| crystal | space group | case | method | remark | smallest-magnitude principal value of the ²⁹Si hyperfine tensor [MHz] | intermediate-magnitude principal value of the ²⁹Si hyperfine tensor [MHz] | largest-magnitude principal value of the ²⁹Si hyperfine tensor [MHz] |
|---|---|---|---|---|---|---|---|
| diamond cubic Si | Fd-3m | B on Si's site next to interstitial Fe, charge 0, spin 3/2, about C3v symmetry, nucleus: Si with 4 Si at 2.35 to 2.36 Å, 4.62 Å from the atom with the most spin, mean of 3 alike | DFT-HSE06 | the isotropic part lacks core polarization | -3.17 | -3.28 | -4.58 |